DFT results

HfSSe in P3m1, sheet, 3 layers by MS2 (remark: doubtful) -> electron affinity χ 5.10 eV
rhombohedral PbCdTe2(11-20) surface in R-3m, t_film = 8.8 Å by PBE -> ionization potential 4.68 eV
Ga2TeSe, sheet by HSE06@PBE -> computed bandgap 1.98 eV
β-NiAl, substitutional gallium impurity at the aluminum site (GaAl), dopant: Ga, 25% by SCAN -> DOS near EF (about ±0.4 eV) 0.444 states/eV per atom
rock-salt TiN(110) surface, t_film = 10.3 Å by LDA -> γ_surf 3.25 J/m2
C, substitutional fluorine atom (FC) in a sheet, substituted fraction x = 1/32 by PBE -> electron affinity χ 3.82 eV
MgVAsO6 in Cm by PBEsol -> static εr 12.6
rhombohedral Al8P6SbAs in R3m by PBEsol -> ρ_calc 2.856 g/cm^3, average distance from each atom to its closest neighbor 2.386 angstrom, length of lattice vector a 3.951 angstrom, lattice parameter c 77.22 angstrom, average distance between As and its 4 nearest neighbours 2.438 angstrom, average distance between Sb and its 4 nearest neighbours 2.588 angstrom